With PET-MAD-S 1.6 (machine-learned potential), we obtain for InScN₂ (Pmmn) (remark: without LO-TO splitting) a highest-frequency Γ mode without LO–TO splitting of 594 1/cm.
Calculations on TaNbWC3 (Imm2) with PET-MAD-S 1.6 (machine-learned potential) (remark: without LO-TO splitting) yield a highest-frequency Γ mode without LO–TO splitting of 614 1/cm.
With SevenNet-0 (machine-learned potential), we obtain for Sb₂SSeTe (P2₁/m) (remark: without LO-TO splitting) a highest-frequency Γ mode without LO–TO splitting of 231 1/cm.
Calculations on Co₄Fe (C2/m) with MEAM (force field) (remark: without LO-TO splitting) yield a highest-frequency Γ mode without LO–TO splitting of 299 1/cm.
With PET-OMat-S (machine-learned potential), we obtain for Sn₂CuZr (P4/nmm) (remark: without LO-TO splitting) a highest-frequency Γ mode without LO–TO splitting of 193 1/cm.
With EAM (force field), we obtain for Mg2Ag5 (C2/m) (remark: without LO-TO splitting) a highest-frequency Γ mode without LO–TO splitting of 304 1/cm.
Calculations on NbVC (P3m1) with PET-OMat-S (machine-learned potential) (remark: without LO-TO splitting) yield a highest-frequency Γ mode without LO–TO splitting of 614 1/cm.
With GGA-PBEsol, we obtain for Zn₂HgSeTe₂ (Imm2) (remark: without LO-TO splitting) a highest-frequency Γ mode without LO–TO splitting of 195 1/cm.
With MEAM (force field), we obtain for Ni3Al4 (C2/m) (remark: doubtful: it relaxed to a cell whose proportions differ from the given one's by over 8%; without LO-TO splitting) a highest-frequency Γ mode without LO–TO splitting of 399 1/cm.
Calculations on Zn₃HgCdS₅ (R3m) with Stillinger-Weber (force field) (remark: without LO-TO splitting) yield a highest-frequency Γ mode without LO–TO splitting of 454 1/cm.
With GGA-PBEsol, we obtain for WSiC2 (P3m1) (remark: without LO-TO splitting) a highest-frequency Γ mode without LO–TO splitting of 783 1/cm.
Calculations on GaInSb₂ (P3m1) with PET-OMAD-S (machine-learned potential) (remark: without LO-TO splitting) yield a highest-frequency Γ mode without LO–TO splitting of 197 1/cm.
With PET-MAD-S 1.6+D3(BJ) (machine-learned potential), we obtain for Bi₄Sb₂Te₉ (C2/m) (remark: without LO-TO splitting) a highest-frequency Γ mode without LO–TO splitting of 162 1/cm.
With GGA-PBEsol, we obtain for NiPtTi₂Ge₂ (R3m) (remark: without LO-TO splitting) a highest-frequency Γ mode without LO–TO splitting of 296 1/cm.
With GGA-PBE, we obtain for CsK3Cl4 (R-3m) (remark: without LO-TO splitting) a highest-frequency Γ mode without LO–TO splitting of 179 1/cm.
Calculations on HfTiN2Cl2 (Pmm2) with PBE+D3(BJ) (remark: without LO-TO splitting) yield a highest-frequency Γ mode without LO–TO splitting of 702 1/cm.